First-principles data

Within DD-PBE0 on HSE06 geometries, Ge on Hf's site in HfZrO4 [Pc] (polar orthorhombic phase, Hf and Zr in alternate (001) planes, charge -1, spin 1/2, about C1 symmetry, nucleus: Zr with 7 O at 2.06 to 2.29 Å, 3.45 Å from the atom with the most spin) (remark: this charge is never the stable one; the isotropic part is numerically unsure by about 3 MHz; the isotropic part lacks core polarization) is found to have an isotropic component of the ⁹¹Zr hyperfine tensor of -4.16 MHz.
The (H_i–O_i) defect complex in baddeleyite (zirconia) (charge 0, spin 1/2, about C1 symmetry, nucleus: Zr with 8 O at 2.06 to 2.36 Å, 4.26 Å from the atom with the most spin) was studied in r2SCAN on HSE06 geometries (remark: this charge is never the stable one; the isotropic part is numerically unsure by about 3 MHz; the isotropic part lacks core polarization; in a test radical the isotropic part was over 25% off the all-electron value), where its isotropic component of the ⁹¹Zr hyperfine tensor equals -5.15 MHz.